Simulation summary

The (1 0 0) surface of orthorhombic Pb₃SeTe₂ in Pmmn (d_slab = 4.5 Å) was studied in HSE03, where its ionisation energy equals 4.80 eV.
The (101̄1) surface of rhombohedral Pd₂V₂C in R3̄m (d_slab = 4.9 Å) was studied in HSE12s, where its electron work function equals 4.27 eV.
A neutral Ge vacancy (V_Ge) (site 4 of 6) in monoclinic Sn₃Ge₇Si₂ in C2 (36-atom supercell) was studied in TM, where its mean density of states in a window of roughly ±0.4 eV centred on EF equals 0.178 states/eV per atom.
A neutral V-on-Al antisite in V3AlC2 in P63/mmc (48-atom cell, from the pure elements) was studied in HSE06 (remark: doubtful: it includes the strain energy of another functional's geometry), where its formation energy equals 0.99 eV.
TiTe in P-6m2 was studied in PBEsol, where its mean density of states in a window of roughly ±0.4 eV centred on EF equals 0.520 states/eV per atom.
The (110) surface of Y3NbRu4 in P4/mmm (6.9 Å film) was studied in r²SCAN, where its surface energy equals 1.82 J m-2.
Within rVV10, cubic InMgLi₂ in Fm3̄m is found to have a mean density of states in a window of roughly ±0.2 eV centred on EF of 0.310 states/eV per atom and an avg. Fermi velocity vF of 10.05 10⁵ m/s.
Within HSE06, a neutral Cs vacancy (V_Cs) (site 2 of 2) in trigonal Cs₃As₂Cl₉ in P3̄m1 (28-atom supercell) is found to have a calculated widest DOS gap near the Fermi level EF of 3.210 eV and a calculated E_gap (HOMO-LUMO) of 0.000 eV.
Within r²SCAN, substitutional Mo on the Ta site (Mo_Ta) in cubic Al₂Ta₃C in P4₁32 (1/12 substitution) (remark: doubtful) is found to have a ΔE_sub of 0.58 eV.
Within PBEsol+DMFT, substitutional Se on the O site (Se_O) (next to 1 Ni and 2 W) in wolframite WNiO₄ (1/16 substitution) (remark: not the ground state) is found to have a maximum long-time d-shell magnetic moment in the paramagnetic phase of 1.873 μ_B and a max. instantaneous d moment of 1.913 μ_B.
Within BEEF-vdW, substitutional Br on the Se site (Br_Se) in a sheet of Mo₂S₂SeTe (1/6 substitution) (remark: doubtful) is found to have an electron work function of 4.00 eV.
Within HSE06, tetragonal Ni₅Ti₃ in P4/mmm is found to have a calculated bandgap energy of 0.00 eV.
Within r²SCAN, the (010) surface of TiIr in Cmcm (12.2 Å film) is found to have a mean nearest-neighbour distance of 2.623 angstrom, a film thickness measured between the outermost atomic centers of 10.74 angstrom and a minimum interatomic distance of 2.515 angstrom.
trigonal AgLaSe₂O₈ in P3̄m1 was studied in PBEsol, where its ΔEf equals -1.27 eV atom⁻¹.
Within HSE06, the (0 1 0) surface of monoclinic Al₃Ga₂AsSb₄ in Cm (d_slab = 6.4 Å) is found to have a calculated Eg (direct) of 0.852 eV.
Within HSE06, the (110) surface of ScHfAg4 in P4/mmm (9.9 Å film) (remark: doubtful: it includes the strain energy of another functional's geometry) is found to have a surface energy of 1.32 J m-2.
Within AM05, the (1 0 1) surface of tetragonal Ga₂InTe₄ in I4̄2m (d_slab = 16.3 Å) is found to have an electron work function of 4.89 eV.
Within N12, trigonal Zn₃PtSc₃Si₂ in P31m is found to have a mean density of states in a window of roughly ±0.4 eV centred on EF of 0.406 states/eV per atom.
Within r2SCAN+rVV10, the (101̄0) surface of trigonal Cu₅Ni in P3̄m1 (d_slab = 6.5 Å) is found to have a magnetization M of 0.09 Bohr magnetons per atom.
Within HSE06, rhombohedral WMo₃Ba₆O₁₈ in R3 is found to have a calculated bandgap energy of 4.42 eV.
mcbirneyite (V₂Cu₃O₈) was studied in LDA, where its calculated E_gap (HOMO-LUMO) equals 0.291 eV.
monoclinic Sn₃AuSb in P2₁/c was studied in r2SCAN+rVV10 (remark: doubtful: it includes the strain energy of another functional's geometry), where its ΔEf equals 0.02 eV atom⁻¹.
A neutral Sc-on-Al antisite (Sc_Al) (site 2 of 2) in trigonal AlInScN₃ in P3m1 (36-atom supercell) was studied in vdW-DF-cx, where its calculated widest DOS gap near the Fermi level EF equals 1.192 eV and its calculated E_gap (HOMO-LUMO) equals 1.192 eV.
Within PBEsol, Ga2SiSe in I-42d is found to have an elastic modulus C33 of 96.50 GPa, an elastic modulus C44 of 41.99 GPa, a maximum zone-centre phonon frequency ω_max of the modelled cell of 407.2 cm^-1, a polycrystalline Poisson's ratio ν (Hill average) of 0.276, a vL (polycrystal) of 4.953 km s⁻¹ and a transverse elastic wave velocity in the polycrystal of 2.754 km s⁻¹.
Within HSE06, the (1 0 0) surface of tetragonal Cu₂MgGeSe₄ in I4̄2m (d_slab = 5.7 Å) is found to have an EA of 3.28 eV.
Within AK13, orthorhombic In₄TlI₅ in Immm is found to have a calculated widest DOS gap near the Fermi level EF of 2.884 eV and a calculated E_gap (HOMO-LUMO) of 2.884 eV.
The (110) surface of Hf2RuZn in P4/mmm (9.1 Å film) was studied in PBEsol, where its surface energy equals 1.97 J m-2.
The (1 0 0) surface of tetragonal Pd₇Mo in I4/mmm (d_slab = 5.8 Å) was studied in HSE06 (remark: doubtful: it includes the strain energy of another functional's geometry), where its surface energy equals 1.79 J m-2.
Within DSH, a neutral P self-interstitial (Pᵢ) in rhombohedral Al₆BP₇ in R3m (42-atom supercell) is found to have a calculated widest DOS gap near the Fermi level EF of 0.402 eV and a calculated E_gap (HOMO-LUMO) of 0.000 eV.
Within PBEsol, tetragonal Nb₂TiSb in P4₂/mmc is found to have a mean density of states in a window of roughly ±0.4 eV centred on EF of 1.076 states/eV per atom.
tetragonal SnHgAg₂Te₄ in I4̄2m was studied in N12-SX, where its calculated widest DOS gap near the Fermi level EF equals 0.304 eV and its calculated E_gap (HOMO-LUMO) equals 0.304 eV.
Within SevenNet-0 (machine-learned potential), monoclinic Sn₂Ni₄Sr₄SiGe₅ in Cm is found to have a transverse elastic wave velocity in the polycrystal of 1.779 km s⁻¹ and a θD^el of 215.7 K.